DFT results

With r²SCAN, we obtain for orthorhombic RuCeB₂ in Pnma a density of states at the Fermi level of 0.21 per eV per atom. With r²SCAN, we obtain for Sc2Ir3Ga in P63/mmc an EFG tensor eigenvalue V_zz for Sc of 0.14 ×10²¹ V/m², a quadrupole asymmetry parameter for scandium of 0.00, a magnitude of C_Q(Sc) of 0.729 MHz, a highest NQR transition frequency for Sc of 0.156 MHz, an EFG tensor eigenvalue V_zz for Ga of -8.00 ×10²¹ V/m² and a quadrupole asymmetry parameter for gallium of 0.00.